{"formula": "diamond cubic Si", "case": "(Ni_i + Ga_Si) complex, q = 0, S = 1/2, approximate Cs symmetry", "xc": "r2SCAN on HSE06 geometries", "net spin on all the Ga atoms [electrons]": 0.10, "net spin on all the Ni atoms [electrons]": 0.25, "net spin on all the Si atoms [electrons]": 0.65}
{"formula": "zinc blende GaP", "sg": "F-43m", "case": "(Si_Ga + N_P) complex, q = 0, S = 1/2, approximate Cs symmetry", "xc": "DD-PBE0 on HSE06 geometries", "remark": "probably depends on the cell's size", "net spin on all the Ga atoms [electrons]": 0.45, "net spin on all the N atoms [electrons]": 0.08, "net spin on all the P atoms [electrons]": 0.37, "net spin on all the Si atoms [electrons]": 0.11}
{"formula": "wurtzite GaN", "sg": "P63mc", "case": "(O_N + Mn_Ga) complex, defect charge +1, total spin 2, approximate point group Cs", "xc": "HSE06", "net spin on all the Ga atoms [electrons]": 0.09, "net spin on all the Mn atoms [electrons]": 3.88, "net spin on all the N atoms [electrons]": -0.03, "net spin on all the O atoms [electrons]": 0.07}
{"formula": "rock salt MgO", "case": "(Ti_Mg + Ga_Mg) complex, defect charge 0, electron spin 1/2, point symmetry close to C_2v", "xc": "DD-PBE0 on HSE06 geometries", "remark": "this charge is never the stable one", "net spin on all the Ga atoms [electrons]": -0.06, "net spin on all the Mg atoms [electrons]": 0.02, "net spin on all the O atoms [electrons]": 0.03, "net spin on all the Ti atoms [electrons]": 1.01}
{"formula": "rutile TiO2", "case": "(V_O + Ga_Ti) complex, +2 charge state, S = 1/2, symmetry close to C1", "xc": "HSE06", "net spin on all the Ga atoms [electrons]": -0.01, "net spin on all the O atoms [electrons]": 1.05, "net spin on all the Ti atoms [electrons]": -0.04}
{"formula": "monoclinic Ga2O3", "case": "(Mg_Ga + In_Ga) complex, q = 0, S = 1/2, 6-fold and 6-fold coordinated Ga sites with mean O–Ga distances of 2.00 and 2.00 Å, approximate C1 symmetry", "xc": "HSE06", "net spin on all the Ga atoms [electrons]": -0.01, "net spin on all the In atoms [electrons]": 0.00, "net spin on all the Mg atoms [electrons]": 0.00, "net spin on all the O atoms [electrons]": 1.02}
{"formula": "InGaZnO4", "sg": "P2/m", "case": "Tc on Ga's site, Ga and Zn ordered in rows, charge +1, spin 3/2, about Cs symmetry", "xc": "DD-PBE0 on HSE06 geometries", "net spin on all the Ga atoms [electrons]": 0.04, "net spin on all the In atoms [electrons]": 0.01, "net spin on all the O atoms [electrons]": 0.60, "net spin on all the Tc atoms [electrons]": 2.33, "net spin on all the Zn atoms [electrons]": 0.02}
{"formula": "rutile SnO2", "case": "(Ta_Sn + Ga_Sn) complex, q = +1, S = 1/2, approximate Cs symmetry", "xc": "PBEsol on HSE06 geometries", "net spin on all the Ga atoms [electrons]": -0.01, "net spin on all the O atoms [electrons]": 1.03, "net spin on all the Sn atoms [electrons]": -0.03, "net spin on all the Ta atoms [electrons]": 0.00}
{"formula": "c-In2O3", "case": "(Zn_In + Ga_In) complex, q = 0, S = 1/2, 6-fold and 6-fold coordinated In sites with mean O–In distances of 2.18 and 2.19 Å, approximate C1 symmetry", "xc": "PBEsol on HSE06 geometries", "remark": "a lower, rearranged state exists", "net spin on all the Ga atoms [electrons]": -0.01, "net spin on all the In atoms [electrons]": -0.01, "net spin on all the O atoms [electrons]": 1.00, "net spin on all the Zn atoms [electrons]": 0.02}
{"formula": "HfZrO4", "sg": "Pc", "case": "Ga on Hf's site next to Ta on Hf's site, polar orthorhombic phase, Hf and Zr in alternate (001) planes, charge +1, spin 1/2, about C1 symmetry", "xc": "PBEsol on HSE06 geometries", "remark": "a lower, rearranged state exists", "net spin on all the Ga atoms [electrons]": -0.01, "net spin on all the Hf atoms [electrons]": -0.01, "net spin on all the O atoms [electrons]": 1.03, "net spin on all the Ta atoms [electrons]": 0.00, "net spin on all the Zr atoms [electrons]": -0.01}
{"formula": "monoclinic ZrO2", "sg": "P21/c", "case": "Ga on Zr's site next to La on Zr's site, charge -1, spin 1/2, about C1 symmetry", "xc": "DD-PBE0 on HSE06 geometries", "remark": "this charge is never the stable one", "net spin on all the Ga atoms [electrons]": 0.00, "net spin on all the La atoms [electrons]": 0.01, "net spin on all the O atoms [electrons]": 1.02, "net spin on all the Zr atoms [electrons]": -0.03}